Calculated properties

TPSS predicts that rhombohedral TiSiC2 (space group R3m) has a formation energy of -0.18 eV/atom. SevenNet-0 (machine-learned potential) gives GaTaCGe (space group P3m1) (+2% biaxial strain in the (0001) plane) (remark: doubtful: it relaxed to a cell whose proportions differ from the given one's by over 8%) a volume of 17.3 Å³/atom. GFN1-xTB (tight binding) gives trigonal Al3PAs2 (space group P3m1) (remark: without LO-TO splitting) a highest zone-center phonon frequency of 408 cm-1. r2SCAN predicts that monoclinic TaNb2N3 (space group C2/m) (under 10 GPa) has a lattice constant a of 13.55 Å, a lattice constant b of 3.064 Å, a lattice constant c of 6.169 Å, a density of 10.80 g/cm³, a mean distance to the nearest neighbour of 2.139 Å and a shortest distance from Ta to its first shell of neighbours of 2.073 Å. MACE-MPA-0 (machine-learned potential) predicts that trigonal CoPtCu (space group P3m1) (-0.8% (0001) biaxial strain) has an energy relative to the unstrained cell of 2.064 meV/atom and a mean in-plane stress, positive in tension of -3.179 GPa. PBE predicts that tetragonal MoWO6 (space group P4mm) (-2.4% biaxial strain in (001), no Poisson relaxation) (remark: doubtful) has an energy relative to the unstrained cell of 25.58 meV/atom. r2SCAN predicts that tetragonal Ruddlesden-Popper Sr3Hf2O7 (under 1.5 GPa) has a volume of 14.5 Å³/atom. CHGNet 0.3.0 (machine-learned potential) predicts that ε-FeSi (space group P213) has a longitudinal speed of sound in a polycrystal of 4.655 km/s, a transverse speed of sound in a polycrystal of 2.169 km/s and an elastic Debye temperature of 327.5 K. In the lab, FeSi (P213) shows a Debye temperature of 680 K (B20, from elastic constants).